Computed values

We ran r2SCAN ΔSCF on an O atom (neighbours Zn at 1.93 Å (which has 4 O), Zn at 2.06 Å (4 O), Zn at 2.07 Å (4 O), In at 2.18 Å (5 O); 2.58 Å from the defect) at an O vacancy (charge +2; the missing O was bonded to 2 In and 2 Zn; nearest metals In at 2.2 Å, Zn at 2.3 Å, Zn at 2.4 Å, In at 2.5 Å and In at 3.4 Å) in amorphous phase of In-Ga-Zn-O with 4:2:3 cation stoichiometry (remark: not checked against measurements; a learned potential made the glass; without the cell's charged background, about 0.2 eV higher per unit of positive charge) and found that its E$_B$(O 1s) − ⟨E$_B$(O 1s, defect-free film)⟩ is 0.11 eV. When an O atom (neighbours Ga at 1.87 Å (which has 5 O), Zn at 1.87 Å (3 O), Zn at 1.93 Å (4 O)) in amorphous Ga-Zn-O with Ga:Zn = 2:1 (quenched structure 2, no defects) is calculated with LAK ΔSCF on r2SCAN geometries (remark: not checked against measurements; a learned potential made the glass), the E$_B$(O 1s) − ⟨E$_B$(O 1s, defect-free film)⟩ is -0.53 eV. When an O atom (neighbours Ga at 1.81 Å (which has 4 O), Ga at 1.83 Å (4 O), In at 2.41 Å (5 O); 3.91 Å from the defect) at an O vacancy holding two H (charge 0; as two H on metals; the missing O was bonded to 2 In, 1 Ga and 1 Zn; nearest metals In at 1.8 Å, Ga at 2.1 Å, Zn at 2.4 Å, In at 2.4 Å and In at 3.4 Å) in amorphous phase of In-Ga-Zn-O with 2:3:1 cation stoichiometry is calculated with HSE06 ΔSCF on r2SCAN geometries (remark: not checked against measurements; a learned potential made the glass), the E$_B$(O 1s) − ⟨E$_B$(O 1s, defect-free film)⟩ is 0.04 eV. We ran r2SCAN ΔSCF on r2SCAN+rVV10 geometries on an O atom (in Cl2HHfO; bonded to H and Hf, and to Hf of the surface; accepting an H bond from O) of the adsorbed product of the step O-HfCl3* + H2O → O-HfCl2(OH)* + HCl (earlier: HfCl4 binds at O-H and loses Cl as HCl) on OH-terminated amorphous HfO$_2$ (6.7 OH nm⁻²) (θ = 0.84 nm⁻²) (remark: not checked against measurements; one small patch, and a learned potential made the glass; the product may have lower forms) and found that its O 1s CLS relative to O coordinated to 2 H in an isolated H$_2$O molecule is -3.42 eV, its O 1s binding-energy shift excluding final-state relaxation, relative to O coordinated to 2 H in gaseous H$_2$O is -0.12 eV and its O 1s core-level shift minus its initial-state part, relative to O bonded to 2 H in gas-phase H$_2$O is -3.30 eV. When an O atom (bonded to 2 Al at 1.70 to 1.73 Å with an angle of 133°; 1.5 Å from the defect's centre; 4.9 Å into the amorphous Al2O3 from the interface at the Ga face (0001) of Al0.25Ga0.75N) at an O vacancy (charge +1; spin moment 1 μB; 4.8 Å into the amorphous Al2O3 from the interface at the Ga face (0001) of Al0.25Ga0.75N) in a stack of Al$_2$O$_3$-covered Al$_{0.25}$Ga$_{0.75}$N(0001) is calculated with PBEsol ΔSCF on HSE06 geometries (remark: atoms' shifts narrowly missed their lab check; one small model of the interface; the glass has partly ordered; the mean of any spin-split line; atoms move off their sites), the O 1s XPS peak shift toward higher binding energy from the average position inside the amorphous Al$_2$O$_3$ before the defect is introduced is -0.64 eV. We ran PBEsol ΔSCF on r2SCAN+rVV10 geometries on an O atom (in CH3O; bonded to C, and to 3 Mo of the surface) of reacted SiMe3(OMe) (split into C3H9Si (on O) and CH3O (on Mo)) on Mo(110), with half a layer of O in threefold hollows (2×1) (coverage 0.89 per nm²) (remark: not checked against measurements; other products may be lower) and found that its core-level O 1s binding-energy shift (relative to O bonded to C and Si in gaseous SiMe3(OMe), after adding the adsorbate-free surface's work function) is -0.22 eV. When an O atom (bonded to 2 Hf at 1.92 to 2.01 Å with an angle of 138°; 2.6 Å into the amorphous HfO2 from the interface) in a stack of HfO2 on In-terminated InAs(001) is calculated with HSE06 ΔSCF (remark: atoms' shifts narrowly missed their lab check; one small model of the interface), the core-level shift (CLS) of O 1s from its mean binding energy at interior sites of the amorphous HfO$_2$ is -0.89 eV. When an O atom (bonded to 2 Ti at 1.76 to 2.13 Å and 1 Hf at 2.09 Å; 3.1 Å from the defect's centre; 2.0 Å into the monoclinic HfO2(010) from the electrode's outer plane) at Si on Hf's site (3.4 Å into the monoclinic HfO2(010) from the electrode's outer plane) in a stack of monoclinic HfO$_2$(010) sandwiched between TiN(001) electrodes with an excess of 7.5 O atoms/nm² is calculated with r2SCAN ΔSCF (remark: atoms' shifts narrowly missed their lab check; one small model of the interface; the shift's zero is unsure by a few tenths of an eV), the O 1s BE shift (zero at the mean line of defect-free monoclinic HfO$_2$(010), 3–5.5 Å from the metal) is -0.81 eV. When an O atom (bonded to H and C; donating an H bond to O) of intact adsorbed EtCOOH on OH-terminated amorphous Al$_2$O$_3$ (7.2 OH nm⁻²) (θ = 0.90 nm⁻²) is calculated with PBEsol ΔSCF on r2SCAN+rVV10 geometries (remark: not checked against measurements; one small patch, and a learned potential made the glass; the surface is metastable, as it has a lower form), the core-level O 1s binding-energy shift (relative to O bonded to H and C in gaseous EtCOOH) is -1.03 eV. We ran r2SCAN ΔSCF on an O atom (neighbours Ga at 1.83 Å (which has 4 O), Zn at 2.02 Å (4 O), In at 2.08 Å (5 O); 2.63 Å from the defect) at interstitial H (charge -1; as H on metal; nearest metals Ga at 1.5 Å, Ga at 2.8 Å, Zn at 3.0 Å, Ga at 3.1 Å and Zn at 3.7 Å) in amorphous InGaZnO4 of low density (5.24 g/cm³) (remark: not checked against measurements; a learned potential made the glass; usually not the lowest form at this charge; without the cell's charged background, about 0.2 eV higher per unit of positive charge) and found that its E$_B$(O 1s) − ⟨E$_B$(O 1s, defect-free film)⟩ is -0.41 eV. When an O atom (bonded to 2 Ti at 1.92 to 2.09 Å and 1 Zr at 2.03 Å; 2.5 Å from the defect's centre; 1.8 Å into the amorphous ZrO2 from the electrode's outer plane) at interstitial O (1.7 Å into the amorphous ZrO2 from the electrode's outer plane) in a stack of TiN(001)–amorphous ZrO$_2$–TiN(001) junction with O added at an areal density of 5.2 nm⁻² is calculated with LAK ΔSCF on r2SCAN geometries (remark: atoms' shifts narrowly missed their lab check; one small model of the interface; includes a wider rearrangement of the stack; atoms move off their sites), the XPS binding-energy shift of O 1s from the same atom's defect-free value is -0.56 eV. We ran LAK ΔSCF on r2SCAN geometries on an O atom (neighbours Zn at 1.96 Å (which has 4 O), Zn at 1.98 Å (4 O), In at 2.16 Å (5 O), In at 2.28 Å (6 O)) in amorphous In-Ga-Zn oxide (In:Ga:Zn = 5:1:3) (defect-free, quenched sample 3) (remark: not checked against measurements; a learned potential made the glass) and found that its E$_B$(O 1s) − ⟨E$_B$(O 1s, defect-free film)⟩ is 0.28 eV. When a complex of nitrogen at an interstitial site and oxygen at an interstitial site (N$_\text{i}$–O$_\text{i}$) in 4H-SiC (space group P6$_3$mc) (4H polytype, charge +1, on the C site with 4 Si at 1.89 Å, atom: O with 1 C at 1.46 Å and 2 Si at 1.68 to 1.73 Å, part of the defect) is calculated with r2SCAN ΔSCF (remark: such values missed their lab check), the O 1s binding energy minus that of oxygen substituting for carbon in charge state +2 is -0.42 eV, the O 1s BE shift due to initial-state effects, relative to the O-on-C defect at q = +2 is -1.37 eV and the final-state contribution to the O 1s core-level shift relative to O on the C site in charge state +2 is 0.95 eV. We ran PBEsol ΔSCF on r2SCAN+rVV10 geometries on an O atom (in ClMoO2; bonded to Mo) of the adsorbed product of the step MoO2Cl2 → MoO2Cl* + Cl* on clean (010) surface of β-Ga$_2$O$_3$ (θ = 0.73 nm⁻²) (remark: not checked against measurements; the surface is metastable, as it has a lower form; the product may have lower forms; less sure, as electrons probably drifted into a level that the hole pulls down) and found that its O 1s CLS vs. Mo-bonded O in gas-phase MoO$_2$Cl$_2$ is -1.12 eV. When an O atom (bonded to 2 O) of intact adsorbed O3 on H:Si$_{0.5}$Ge$_{0.5}$(100)-(2×1) with both atoms of every dimer singly H-terminated (θ = 0.82 nm⁻²) is calculated with r2SCAN ΔSCF on r2SCAN+rVV10 geometries (remark: not checked against measurements; one random arrangement of the alloy; at best metastable, as a reacted form is lower; a bond of the surface opens; less sure, as electrons probably drifted into a level that the hole pulls down), the core-level O 1s binding-energy shift (relative to O bonded to 2 O in gaseous O3) is -9.06 eV and the final-state (screening) part of the O 1s shift (relative to O bonded to 2 O in gaseous O3) is -4.14 eV. We ran HSE06 ΔSCF on an O atom (bonded to 2 Si at 1.61 to 1.62 Å with an angle of 133°; 2.2 Å from the defect's centre; 5.2 Å into the amorphous SiO2 from the interface) at an O vacancy (charge 0; 3.9 Å into the amorphous SiO2 from the interface) in a stack of SiO$_2$-covered Si(001) (model #2) (remark: atoms' shifts narrowly missed their lab check; one small model of the interface) and found that its O 1s XPS peak shift toward higher binding energy from the average position inside the amorphous SiO$_2$ before the defect is introduced is -0.26 eV. We ran LAK ΔSCF on r2SCAN geometries on an O atom (neighbours Zn at 1.99 Å (which has 4 O), Zn at 2.01 Å (4 O), In at 2.14 Å (5 O), In at 2.31 Å (6 O); 2.35 Å from the defect) at interstitial H (charge -1; as H on metal; nearest metals Zn at 1.5 Å, In at 2.2 Å, Zn at 2.5 Å, In at 2.6 Å and Zn at 2.8 Å) in amorphous In-Zn oxide (In:Zn = 1:2) (remark: not checked against measurements; a learned potential made the glass; usually not the lowest form at this charge; includes a lasting rearrangement of the glass; without the cell's charged background, about 0.2 eV higher per unit of positive charge) and found that its E$_B$(O 1s) − ⟨E$_B$(O 1s, defect-free film)⟩ is -0.03 eV. When a complex of a germanium-for-silicon substitution and an oxygen vacancy (Ge$_\text{Si}$–V$_\text{O}$) in alpha-quartz SiO$_2$ (charge +2, atom: O with 3 Si at 1.77 to 1.82 Å, 1.8 Å from the defect) is calculated with PBEsol ΔSCF on r2SCAN geometries (remark: such values missed their lab check; an unsure alignment), the O 1s core-electron binding energy shift (ΔCEBE) relative to the pristine lattice is 3.41 eV. When a complex of an antimony-for-tin substitution and an oxygen vacancy (Sb$_\text{Sn}$–V$_\text{O}$) in rutile SnO$_2$ (space group P4$_2$/mnm) (charge +1, atom: O with 2 Sn at 2.04 to 2.07 Å and 1 Sb at 2.13 Å, 2.1 Å from the defect) is calculated with r2SCAN ΔSCF (remark: such values missed their lab check), the O 1s core-electron binding energy shift (ΔCEBE) relative to the pristine lattice is 0.18 eV, the initial-state component of the oxygen 1s XPS chemical shift, referenced to the defect-free host is 0.54 eV and the ΔE$_B$(O 1s) due to final-state effects (vs. the pristine host) is -0.36 eV. We ran PBEsol ΔSCF on HSE06 geometries on an O atom (bonded to 2 Zr at 2.10 to 2.20 Å and 2 Hf at 2.28 to 2.42 Å; 2.1 Å from the defect's centre; 2.5 Å into the orthorhombic Hf0.5Zr0.5O2 from the interface) at an O vacancy (charge +2; 3.0 Å into the orthorhombic Hf0.5Zr0.5O2 from the interface) in a stack of (100)-oriented orthorhombic Hf$_{0.5}$Zr$_{0.5}$O$_2$ on amorphous SiO$_2$ (remark: atoms' shifts narrowly missed their lab check; one small model of the interface; the alloy is an ordered stand-in) and found that its core-level O 1s binding-energy shift (relative to the mean line inside the orthorhombic Hf0.5Zr0.5O2 without the defect) is 0.56 eV, its initial-state part of the O 1s shift (relative to the mean line inside the orthorhombic Hf0.5Zr0.5O2 without the defect) is 0.63 eV and its total minus initial-state O 1s binding-energy shift, both referenced to the average inside orthorhombic Hf$_{0.5}$Zr$_{0.5}$O$_2$ without the defect is -0.07 eV. We ran HSE06 ΔSCF on an O atom (bonded to 3 Al at 1.78 to 1.97 Å; 2.4 Å from the defect's centre; 1.6 Å into the amorphous Al2O3 from the interface) at an O vacancy (charge 0; 0.3 Å into the amorphous Al2O3 from the interface) in a stack of amorphous ZrO$_2$/amorphous Al$_2$O$_3$ heterostructure (remark: atoms' shifts narrowly missed their lab check; one small model of the interface) and found that its XPS binding-energy shift of O 1s from the same atom's defect-free value is 0.10 eV. We ran PBEsol ΔSCF on HSE06 geometries on an O atom (bonded to 3 Al at 1.82 to 1.96 Å; 4.5 Å from the defect's centre; 5.3 Å into the amorphous Al2O3 from the interface) at an O vacancy (charge 0; 5.1 Å into the amorphous Al2O3 from the interface) in a stack of amorphous Al$_2$O$_3$/amorphous InGaZn$_4$O$_7$ heterostructure (remark: atoms' shifts narrowly missed their lab check; one small model of the interface; includes this model's interface dipole) and found that its O 1s XPS peak shift toward higher binding energy from the average position inside the amorphous InGaZn$_4$O$_7$ before the defect is introduced is 0.48 eV, its O 1s ΔBE (initial-state part, ref. mean BE inside a-InGaZn$_4$O$_7$ without the defect) is -0.68 eV and its screening contribution to the O 1s binding-energy shift with respect to the average inside the a-InGaZn$_4$O$_7$ without the defect is 1.16 eV. When an O atom (neighbours Zn at 1.97 Å (which has 4 O), Zn at 2.01 Å (4 O), Zn at 2.01 Å (4 O), Zn at 2.07 Å (4 O); 2.76 Å from the defect) at interstitial H (charge -1; as H on metal; nearest metals Zn at 1.6 Å, Zn at 1.9 Å, In at 2.7 Å, Zn at 2.9 Å and Zn at 2.9 Å) in amorphous In-Zn-O with In:Zn = 1:3 is calculated with HSE06 ΔSCF on r2SCAN geometries (remark: not checked against measurements; a learned potential made the glass; usually not the lowest form at this charge; includes a lasting rearrangement of the glass; without the cell's charged background, about 0.2 eV higher per unit of positive charge), the E$_B$(O 1s) − ⟨E$_B$(O 1s, defect-free film)⟩ is -0.48 eV. When a complex of an yttrium vacancy and hydrogen at an interstitial site (V$_\text{Y}$–H$_\text{i}$) in cubic Y$_2$O$_3$ (charge -2, on the Y site with 6 O at 2.25 to 2.33 Å, atom: O with 1 H at 0.98 Å and 3 Y at 2.33 to 2.42 Å, 1.0 Å from the defect) is calculated with HSE06 ΔSCF on r2SCAN geometries (remark: such values missed their lab check), the O 1s core-electron binding energy shift (ΔCEBE) relative to the pristine lattice is 1.55 eV. When an O atom (bonded to 2 Al at 1.77 to 1.85 Å and 1 Zn at 2.09 Å; 0.8 Å into the amorphous Al2O3 from the interface) in a stack of amorphous Al$_2$O$_3$ layer on the ZnO(11$\bar{2}$0) substrate is calculated with HSE06 ΔSCF (remark: atoms' shifts narrowly missed their lab check; one small model of the interface; includes this model's interface dipole), the O 1s chemical shift from the average binding energy in the bulk-like region of the ZnO is 0.30 eV. We ran HSE06 ΔSCF on an O atom (bonded to 2 Ga at 1.80 to 1.91 Å and 1 Zn at 1.95 Å; 2.7 Å from the defect's centre; 5.6 Å into the amorphous InGa3Zn2O8 from the interface) at an O vacancy with added N (charge 0; spin moment 1 μB; 6.4 Å into the amorphous InGa3Zn2O8 from the interface) in a stack of amorphous HfO$_2$/amorphous InGa$_3$Zn$_2$O$_8$ heterostructure (remark: atoms' shifts narrowly missed their lab check; one small model of the interface; the mean of any spin-split line) and found that its O 1s XPS peak shift toward higher binding energy from the average position inside the amorphous InGa$_3$Zn$_2$O$_8$ before the defect is introduced is -0.05 eV. We ran r2SCAN ΔSCF on a complex of oxygen at an interstitial site and oxygen at an interstitial site (O$_\text{i}$–O$_\text{i}$) in β-Si$_3$N$_4$ (space group P6$_3$/m) (charge -2, on the N site with 3 Si at 1.73 to 1.74 Å, atom: O with 3 Si at 1.67 to 2.00 Å, part of the defect) (remark: such values missed their lab check) and found that its O 1s binding energy minus that of oxygen substituting for nitrogen in charge state +1 is -4.47 eV, its O 1s BE shift due to initial-state effects, relative to the O-on-N defect at q = +1 is -4.65 eV and its final-state contribution to the O 1s core-level shift relative to O on the N site in charge state +1 is 0.18 eV. We ran HSE06 ΔSCF on an O atom (bonded to 2 Si at 1.67 Å and 1 La at 2.76 Å; 2.5 Å into the amorphous SiO2 from the interface) in a stack of amorphous La$_2$O$_3$/amorphous SiO$_2$ heterostructure (remark: atoms' shifts narrowly missed their lab check; one small model of the interface; includes this model's interface dipole) and found that its core-level shift (CLS) of O 1s from its mean binding energy at interior sites of the amorphous La$_2$O$_3$ is 4.36 eV. We ran r2SCAN ΔSCF on an O atom (of a hydroxyl; neighbours Zn at 2.01 Å (which has 4 O), Zn at 2.02 Å (4 O), Zn at 2.04 Å (4 O); H at 0.979 Å; 0.98 Å from the defect) at interstitial H (charge +1; as a hydroxyl; nearest metals Zn at 2.5 Å, Zn at 2.5 Å, In at 2.7 Å, Zn at 2.7 Å and In at 3.0 Å) in amorphous phase of In-Ga-Zn-O with 2:1:3 cation stoichiometry (remark: a learned potential made the glass; without the cell's charged background, about 0.2 eV higher per unit of positive charge) and found that its E$_B$(O 1s) − ⟨E$_B$(O 1s, defect-free film)⟩ is 2.23 eV. When an O atom (bonded to 2 Al at 1.69 to 1.70 Å with an angle of 129°; 1.2 Å into the amorphous Al2O3 from the interface) in a stack of amorphous Al$_2$O$_3$/amorphous SiO$_2$ heterostructure is calculated with HSE06 ΔSCF (remark: atoms' shifts narrowly missed their lab check; one small model of the interface), the core-level shift (CLS) of O 1s from its mean binding energy at interior sites of the amorphous Al$_2$O$_3$ is -1.12 eV. We ran PBEsol ΔSCF on r2SCAN+rVV10 geometries on an O atom (bonded to Mo, and to Ir of the surface) of intact adsorbed MoO2Cl2 on pristine iridium (111) substrate (θ = 0.98 nm⁻²) (remark: not checked against measurements; partly dissociated, with a bond stretched by over 18%; at best metastable, as a reacted form is lower) and found that its O 1s XPS chemical shift referenced to O bonded to Mo in the free MoO$_2$Cl$_2$ molecule after addition of the adsorbate-free surface's work function is -2.92 eV. We ran HSE06 ΔSCF on r2SCAN geometries on an O atom (of a hydroxyl; neighbours Zn at 1.98 Å (which has 3 O), Zn at 2.05 Å (5 O), Ga at 2.26 Å (4 O); H at 1.033 Å; 1.03 Å from the defect) at interstitial H (charge -1; as a hydroxyl; nearest metals Zn at 2.3 Å, Zn at 2.4 Å, Ga at 2.6 Å, Ga at 2.6 Å and Ga at 2.9 Å) in amorphous Ga-Zn-O with Ga:Zn = 1:2 (remark: a learned potential made the glass; metals trap two of the electrons, and in HSE06 such forms are almost never as stable as charge +1; without the cell's charged background, about 0.2 eV higher per unit of positive charge) and found that its E$_B$(O 1s) − ⟨E$_B$(O 1s, defect-free film)⟩ is -0.01 eV.